Computed values

[HSE06] monoclinic RbK₂As₇ (No. 9): computed smallest valence-to-conduction band separation at the same k-point = 2.27 eV